{"compound": "MgZrGa2", "space_group": "P4/mmm", "system": "neutral Mg-on-Ga antisite, 32-atom cell", "method": "MGGAC", "DOS within ~0.4 eV of EF [states/eV per atom]": 0.279}
{"compound": "Hf4SSe4Te3", "space_group": "P1", "system": "neutral Hf vacancy (next to 2 S and 4 Se), 24-atom cell", "method": "rVV10", "remark": "doubtful: it relaxed to a cell whose proportions differ from the given one's by over 8%", "DOS within ~0.4 eV of EF [states/eV per atom]": 0.399}
{"compound": "HfNbNiSi₂", "space_group": "No. 12", "system": "Mn-for-Ni substitution, on 1 of 6 sublattice sites", "method": "r²SCAN", "DOS within ~0.4 eV of EF [states/eV per atom]": 0.486}
{"compound": "TaNb₂W₅", "space_group": "No. 139", "system": "Mo-for-Ta substitution, on 1 of 4 sublattice sites", "method": "HSE", "DOS within ~0.4 eV of EF [states/eV per atom]": 0.411}